DFT results

We ran DFT (r2SCAN) on the (110) Sr8Pd23TaO32 surface in Imm2 and found that its surface energy γ is 1.5 J/m2.
When ZnInAsSe in R3m is calculated with hybrid DFT (HSE06), the calculated energy gap is 1.0 eV.
When MnZn5 in Cmmm is calculated with DFT (r2SCAN), the G is 44 GPa and the E-modulus is 115 GPa.
We ran DFT (r2SCAN) on GaSiTe in R-3m and found that its V/N is 28 Å³/atom.
We ran DFT (r2SCAN) on the (01-18) Sc3N2 surface in R-3m and found that its work function is 2.6 eV.
When Sr4Ca11VO16 in I4/mmm is calculated with DFT (r2SCAN), the ΔHf is -3.0 eV atom⁻¹.
When the (100) surface of Zr3Rh4Ga8 in Fm-3m is calculated with DFT (r2SCAN), the surface energy γ is 1.6 J/m2.
We ran G0W0@r²SCAN, with the vacuum from r²SCAN on the (011) LiCN surface in Pnma and found that its G0W0 ionization potential is 10.37 eV and its E_vac − E_CBM (G_0W_0) is 0.15 eV.
We ran DFT (r2SCAN) on the (11-20) Ba3ScSb3 surface in R3c and found that its Ead (intact H2O, r2SCAN) is -0.95 eV.
When the neutral O vacancy in ScTaO4 in Cmmm (under oxygen-rich conditions) is calculated with DFT (r2SCAN), the ΔEf is 6.9 eV.
We ran DFT (r2SCAN) on the (116) V4Ga2N surface in I41/amd and found that its surface energy γ is 2.0 J/m2.
When MgTiPt2 in P4/mmm is calculated with DFT (r2SCAN), the crystal density is 12.41 g cm⁻³, the E_hull (compound itself excluded from the hull) is -12 meV atom⁻¹, the cohesive energy per atom is 5.41 eV atom⁻¹ and the total DOS at the Fermi energy is 0.36 per eV per atom.
When CoO2 in I4/m is calculated with DFT (r2SCAN), the magnetization M is 0.0 μ_B/atom.
When interstitial O in Ca3SbBO3 in P63/mmc is calculated with the study of a defect (r²SCAN, against HSE06's band edges), the defect formation energy E_f (EF at midgap, most favorable chemical potentials) is 1.92 eV and the interstitial formation energy at mid-gap (elemental reference) is -2.18 eV.
When LaIn3I6 in P21/c is calculated with r²SCAN+rVV10, the magnetization M is 0.0 μ_B/atom.
We ran hybrid DFT (HSE06) on Cd(OH)Cl in P63mc and found that its calculated energy gap is 4.1 eV.
When Zr2Nb2C3 in C2/m is calculated with DFT (r2SCAN), the crystal density is 6.95 g cm⁻³, the E_hull (compound itself excluded from the hull) is -7 meV atom⁻¹, the cohesive energy per atom is 7.56 eV atom⁻¹ and the total DOS at the Fermi energy is 0.30 per eV per atom.
We ran DFT (r2SCAN) on Zr4In3C6 in P63/mmc and found that its V/N is 14 Å³/atom.
We ran DFT (r2SCAN) on the neutral O vacancy in Ho2PdO4 in Cmce (under oxygen-rich conditions) and found that its ΔEf is 2.9 eV.
We ran DFT (r2SCAN) on YMn2Ga5 in I4/mmm and found that its crystal density is 6.81 g cm⁻³, its E_hull (compound itself excluded from the hull) is 54 meV atom⁻¹, its cohesive energy per atom is 3.47 eV atom⁻¹ and its total DOS at the Fermi energy is 0.27 per eV per atom.
When BiHgO3 in R-3c is calculated with DFT (r2SCAN), the bulk modulus B is 130 GPa.
We ran DFT (r2SCAN) on Ca3NiMnO6 in R-3c and found that its calculated direct band gap is 2.30 eV.
When Na2Cd(SO4)2 in C2/c is calculated with r²SCAN+rVV10, the ΔHf is -1.8 eV atom⁻¹.
We ran DFT (r2SCAN) on the (10-11) surface of SrMg2N2 in P-3m1 and found that its VBM depth below vacuum is 3.0 eV.